First-principles data

According to HSE06+D3(BJ), an O dangling bond (backed by two Hf) with Cl in place of the O near the interface of amorphous HfO2 on monolayer WS2 (1.4 Å into the a-HfO2 from interface 2) (remark: one site in one model; not checked against measurements) has a passivation reaction energy (negative if exothermic) exchanging atoms with Cl2 molecules and O2 molecules (Fermi level at mid-gap of monolayer WS2) of -0.33 eV.

According to HISS, an O dangling bond (backed by one Si) with Cl in place of the O near the interface of SiO2 on the polar faces of 4H-SiC (3.3 Å into the amorphous SiO2 from interface 1, the Si face, (0001), of 4H-SiC against SiO2) (remark: one site in one model; not checked against measurements) has a passivation reaction energy (negative if exothermic) exchanging atoms with Cl2 molecules and O2 molecules (Fermi level at mid-gap of 4H-SiC) of -0.53 eV.